With DFT (r2SCAN), we obtain for tetragonal Ca4P2O (I4/mmm) a (s11 + s12) at T = 0 K of 6.57 1/TPa, an elastic compliance S13 at 0 K of -1.62 1/TPa and an elastic compliance S33 at 0 K of 8.64 1/TPa. Calculations on tetragonal Hf3Te2 (I4/mmm) with r2SCAN+rVV10 yield a (s11 + s12) at T = 0 K of 4.42 1/TPa, an elastic compliance S13 at 0 K of -1.36 1/TPa and an elastic compliance S33 at 0 K of 20.1 1/TPa.